Computed values

## rhombohedral NiMoO₃ [R3̄, rhombohedral], under biaxial strain of +1% in the (0001) plane
HSE06 results
remark: doubtful: the run may have ended in a false, metastable or unconverged electronic or spin state
largest atomic spin magnetic moment: 1.626 Bohr magnetons